DFT results

BaCr6S8 (R-3) by DFT (r2SCAN) -> bulk over shear modulus 1.72, longitudinal sound speed 4.98 km/s, transverse sound speed 2.85 km/s, mean sound speed 3.17 km/s, Debye temperature 350 K, minimum lattice thermal conductivity 0.82 W/(m K)
tetragonal ScPdSn4 (I4/mcm, tetragonal) by DFT (r2SCAN) (remark: metallic, and in good metals electrons carry most of the heat) -> bulk over shear modulus 2.54, longitudinal sound speed 3.89 km/s, transverse sound speed 1.98 km/s, mean sound speed 2.22 km/s, Debye temperature 231 K, minimum lattice thermal conductivity 0.54 W/(m K)